Calculated properties

We ran r²SCAN+rVV10 with HSE06 band edges on a cubic CdS(110)/cubic K2SiF6(110) stack and found that its VBM of CdS relative to K2SiF6 is 4.44 eV and its CBM of CdS relative to K2SiF6 is -3.65 eV.
We ran r²SCAN+rVV10 with HSE06 band edges on a cubic ScPdSb(110)/orthorhombic La2TiO5(001) stack and found that its VBM of ScPdSb relative to La2TiO5 is 4.17 eV and its CBM of ScPdSb relative to La2TiO5 is -0.52 eV.
We ran r²SCAN+rVV10 with HSE06 band edges on a cubic RbAu(110)/monoclinic As2Te3(201) stack and found that its VBM of RbAu relative to As2Te3 is 0.53 eV and its CBM of RbAu relative to As2Te3 is 0.04 eV.
When a hexagonal BaAgP(0001)/wurtz-stannite Cu2HgSiSe4(010) stack is calculated with r²SCAN+rVV10 with HSE06 band edges, the VBM of BaAgP relative to Cu2HgSiSe4 is 1.15 eV and the CBM of BaAgP relative to Cu2HgSiSe4 is 0.84 eV.
Experimentally, the interface of Ga2O3 with CuI has a valence band offset of 0.25 eV (in size, XPS Kraut method) and a conduction band offset of 1.25 eV (in size, XPS Kraut method). We ran r²SCAN+rVV10 with HSE06 band edges on C2/m Ga2O3(100) on F-43m CuI(100) and found that its VBM of Ga2O3 relative to CuI is -3.29 eV and its CBM of Ga2O3 relative to CuI is -1.68 eV.
When a β-NaN3(01-12)/cubic ZnS(100) stack is calculated with r²SCAN+rVV10 with HSE06 band edges, the VBM of NaN3 relative to ZnS is -1.12 eV and the CBM of NaN3 relative to ZnS is 0.71 eV.
We ran r²SCAN+rVV10 with HSE06 band edges on Fm-3m MnS(100) on Pm-3m SrMnO3(100) and found that its VBM of MnS relative to SrMnO3 is 1.39 eV and its CBM of MnS relative to SrMnO3 is 2.26 eV.
We ran r²SCAN+rVV10 with HSE06 band edges on a SnSe(010) (Cmcm)/InSe(0001) (P6_3/mmc) stack and found that its VBM of SnSe relative to InSe is 1.26 eV and its CBM of SnSe relative to InSe is 0.63 eV.
When a cubic MgS(100)/tetragonal BaMoO4(001) stack is calculated with r²SCAN+rVV10 with HSE06 band edges, the VBM of MgS relative to BaMoO4 is 2.86 eV and the CBM of MgS relative to BaMoO4 is 1.17 eV.
When a cubic Lu2O3(110)/cubic In2O3(110) stack is calculated with r²SCAN+rVV10 with HSE06 band edges, the VBM of Lu2O3 relative to In2O3 is -0.08 eV and the CBM of Lu2O3 relative to In2O3 is 3.03 eV.
We ran r²SCAN+rVV10 with HSE06 band edges on a rhombohedral RbSmSe2(10-14)/cubic Li2AgSb(110) stack (remark: 4f levels left out) and found that its VBM of RbSmSe2 relative to Li2AgSb is -2.55 eV and its CBM of RbSmSe2 relative to Li2AgSb is -0.70 eV.
We ran r²SCAN+rVV10 with HSE06 band edges on a cubic Si(111)/chalcopyrite MgGeAs2(110) stack and found that its VBM of Si relative to MgGeAs2 is 0.41 eV and its CBM of Si relative to MgGeAs2 is 0.01 eV.
When P-4m2 CdZnTe2(100) [zincblende (110)] on Pnma Bi2S3(100) is calculated with r²SCAN+rVV10 with HSE06 band edges, the VBM of CdZnTe2 relative to Bi2S3 is 0.91 eV.
We ran r²SCAN+rVV10 with HSE06 band edges on a cubic CdTe(100)/tetragonal CaHI(001) stack and found that its VBM of CdTe relative to CaHI is 1.69 eV and its CBM of CdTe relative to CaHI is -0.93 eV.
We ran r²SCAN+rVV10 with HSE06 band edges on a trigonal BaMg2As2(10-11)/cubic C(111) stack and found that its VBM of BaMg2As2 relative to C is 0.38 eV and its CBM of BaMg2As2 relative to C is -3.35 eV.
When a tetragonal Ba2SnO4(001)/cubic InP(100) stack is calculated with r²SCAN+rVV10 with HSE06 band edges, the VBM of Ba2SnO4 relative to InP is -1.94 eV and the CBM of Ba2SnO4 relative to InP is 1.10 eV.
We ran r²SCAN+rVV10 with HSE06 band edges on a chalcopyrite MgGeP2(001)/cubic AlAs(100) stack, lattice match 2 (remark: not checked against measurements) and found that its VBM of MgGeP2 relative to AlAs is -0.15 eV and its CBM of MgGeP2 relative to AlAs is -0.04 eV.
We ran r²SCAN+rVV10 with HSE06 band edges on a tetragonal CuGaSe2(101)/tetragonal CuInSe2(101) stack (remark: not checked against measurements) and found that its VBM of CuGaSe2 relative to CuInSe2 is -0.02 eV and its CBM of CuGaSe2 relative to CuInSe2 is 0.60 eV.
We ran r²SCAN+rVV10 with HSE06 band edges on a hexagonal GaN(10-10)/trigonal SrZn2As2(10-11) stack and found that its VBM of GaN relative to SrZn2As2 is -2.03 eV and its CBM of GaN relative to SrZn2As2 is 0.08 eV.
When a rhombohedral RbDyO2(10-11)/tetragonal BaTiO3(110) stack is calculated with r²SCAN+rVV10 with HSE06 band edges (remark: 4f levels left out), the VBM of RbDyO2 relative to BaTiO3 is -0.34 eV and the CBM of RbDyO2 relative to BaTiO3 is 1.41 eV.
When a 6H SiC(0001)B/perovskite SrBiO3(011) stack is calculated with r²SCAN+rVV10 with HSE06 band edges, the VBM of SiC relative to SrBiO3 is 0.65 eV and the CBM of SiC relative to SrBiO3 is 2.47 eV.
When a tetragonal Si3Ge(112) [diamond structure (110)]/tetragonal AlInP2(100) [zincblende (110)] stack, lattice match 2 is calculated with HSE (remark: not checked against measurements), the VBM of Si3Ge relative to AlInP2 is 0.74 eV and the CBM of Si3Ge relative to AlInP2 is -0.61 eV.
We ran r²SCAN+rVV10 with HSE06 band edges on a rhombohedral BaTiF6(11-20)/trigonal BaMg2Sb2(0001) stack and found that its VBM of BaTiF6 relative to BaMg2Sb2 is -6.30 eV and its CBM of BaTiF6 relative to BaMg2Sb2 is -0.82 eV.
We ran r²SCAN+rVV10 with HSE06 band edges on an orthorhombic LaYO3(100)/tetragonal MnF2(100) stack and found that its VBM of LaYO3 relative to MnF2 is -1.07 eV and its CBM of LaYO3 relative to MnF2 is 0.47 eV.
When a tetragonal AgAlS2(101)/tetragonal AgGaS2(101) stack is calculated with r²SCAN+rVV10 (remark: not checked against measurements), the VBM of AgAlS2 relative to AgGaS2 is -0.25 eV and the CBM of AgAlS2 relative to AgGaS2 is 0.70 eV.
When a skutterudite IrAs3(110)/cubic BeS(110) stack is calculated with r²SCAN+rVV10 with HSE06 band edges, the VBM of IrAs3 relative to BeS is 2.89 eV and the CBM of IrAs3 relative to BeS is -0.46 eV.
When a triclinic HfZrO4(001) [baddeleyite (001)]/c-BN(100) stack is calculated with r²SCAN+rVV10 with HSE06 band edges, the VBM of HfZrO4 relative to BN is -1.55 eV and the CBM of HfZrO4 relative to BN is -1.97 eV.
We ran r²SCAN+rVV10 with HSE06 band edges on a rhombohedral BaSiF6(11-20)/α-Mg3Sb2(0001) stack and found that its VBM of BaSiF6 relative to Mg3Sb2 is -7.21 eV and its CBM of BaSiF6 relative to Mg3Sb2 is 2.59 eV.
When a tetragonal BiOF(001)/rhombohedral Bi2GeTe4(0001) stack is calculated with r²SCAN+rVV10 with HSE06 band edges, the VBM of BiOF relative to Bi2GeTe4 is -2.18 eV.
We ran r²SCAN+rVV10 with dielectric-dependent hybrid r²SCAN band edges on a tetragonal AlInP2(100) [zincblende (110)]/cubic Si(110) stack, lattice match 3 (remark: not checked against measurements) and found that its VBM of AlInP2 relative to Si is -0.69 eV and its CBM of AlInP2 relative to Si is 0.58 eV.
We ran r²SCAN+rVV10 with HSE06 band edges on a tetragonal Ba2TiSi2O8(100)/paraelectric BaAl2O4(10-10) stack and found that its VBM of Ba2TiSi2O8 relative to BaAl2O4 is -0.28 eV and its CBM of Ba2TiSi2O8 relative to BaAl2O4 is -0.05 eV.
When a tetragonal MgF2(101)/orthorhombic InGaN2(110) [wurtzite (10-10)] stack is calculated with r²SCAN+rVV10 with HSE06 band edges, the VBM of MgF2 relative to InGaN2 is -4.61 eV and the CBM of MgF2 relative to InGaN2 is 3.43 eV.